Computed values

BaRbFe4As4 (Cmmm, orthorhombic) by SevenNet-l3i5 (machine-learned potential) -> isotropic shear modulus μ (Hill approximation) 28.31 GPa, isotropic Young's modulus in the Voigt–Reuss–Hill (VRH) scheme 73.47 GPa